Calculated properties

| Formula | Space group | Functional | Result |
|---|---|---|---|
| lithium uranium bromide (LiUBr$_{5}$) | C2/c | HSE06 | calculated E$_{g}$^dir 3.08 eV |
| Mn$_{2}$FeIr intermetallic | I$\bar{4}$m2 | r2SCAN | wavelength of the dip in reflectivity 440 nm; reflectivity at the dip wavelength 54 % |
| CsI2 | I4/mmm | r2SCAN+rVV10 | electron effective mass 1.10 m_0 |
| Zn$_{6}$GaAl$_{5}$ intermetallic | Cmmm | r2SCAN | Fermi-level DOS projected onto Zn 3d orbitals (per eV per Zn atom) 0.013; Fermi-level DOS projected onto Ga 4s orbitals (per eV per Ga atom) 0.096; Fermi-level DOS projected onto Ga 4p orbitals (per eV per Ga atom) 0.27; Fermi-level DOS projected onto Al 3p orbitals (per eV per Al atom) 0.28 |
| Ba3YPd2O9 | P-3m1 | r2SCAN | mean atomic volume 14.1 Å3/atom |
| VCr$_{4}$Al intermetallic | P4/mmm | r2SCAN | vanadium electric field gradient (V$_{zz}$) 0.65 ×10²¹ V/m²; vanadium electric field gradient (EFG) asymmetry parameter 0.00; absolute value of the nuclear quadrupole coupling constant of vanadium 0.814 MHz; highest ν$_{NQR}$(V) 0.175 MHz; aluminum electric field gradient (V$_{zz}$) -0.45 ×10²¹ V/m²; aluminum electric field gradient (EFG) asymmetry parameter 0.00 |
| CaV$_{2}$Al$_{4}$ intermetallic | I4/mmm | r2SCAN | elastic stiffness constant C$_{11}$ 168 GPa; elastic stiffness constant C$_{12}$ 65.5 GPa; elastic stiffness constant C$_{13}$ 40.0 GPa; elastic stiffness constant C$_{33}$ 174 GPa; elastic stiffness constant C$_{44}$ 81.7 GPa; elastic stiffness constant C$_{66}$ 83.4 GPa |
| BaY$_{2}$Si$_{2}$O$_{7}$F$_{2}$ | P$\bar{1}$ | r2SCAN | number of 5p electrons per barium atom in filled states 5.9; barium 5p band centre (filled states only, valence band top at zero) -10.07 eV; number of 4d electrons per yttrium atom in filled states 1.1; yttrium 4d band centre (filled states only, valence band top at zero) -3.07 eV; number of 3p electrons per silicon atom in filled states 0.9; silicon 3p band centre (filled states only, valence band top at zero) -3.94 eV |
| zinc gold oxide (ZnAu$_{2}$O$_{4}$) | I4$_{1}$/amd | r2SCAN | zinc electric field gradient (V$_{zz}$) 1.10 ×10²¹ V/m²; zinc electric field gradient (EFG) asymmetry parameter 0.00; absolute value of the nuclear quadrupole coupling constant of zinc 3.25 MHz; highest ν$_{NQR}$(Zn) 0.975 MHz; oxygen electric field gradient (V$_{zz}$) -16.1 ×10²¹ V/m²; oxygen electric field gradient (EFG) asymmetry parameter 0.04 |
| K$_{2}$Ba(NO$_{2}$)$_{4}$ | C2/m | HSE06 | calculated bandgap 4.16 eV |
| Hf$_{2}$CTe | R3m | r2SCAN | perceptual lightness L* 70; a* value 2; b* value 4; CIELAB chroma 5 |
| sodium iron oxide (Na$_{5}$FeO$_{4}$) | Pbca | HSE06 | calculated E$_{g}$^dir 3.46 eV |